Simulation summary

1. CoGaNi$_2$O$_6$ (R3, no. 146), +3% (0001) biaxial strain: DFT-r2SCAN strain normal to the (0001) plane -2.660 %
2. BiO$_6$Ru$_2$ (P$\bar{3}$1m, no. 162), +3% (0001) biaxial strain: DFT-r2SCAN strain normal to the (0001) plane -4.582 %
3. Hf$_6$PtSn (P$\bar{3}$, no. 147), +1.5% (0001) biaxial strain: DFT-r2SCAN strain normal to the (0001) plane -1.242 %
4. Pt$_2$Se$_{10}$Sn$_3$ (P$\bar{3}$m1, no. 164), +1% (0001) biaxial strain: r2SCAN+D3(BJ) strain normal to the (0001) plane -1.347 %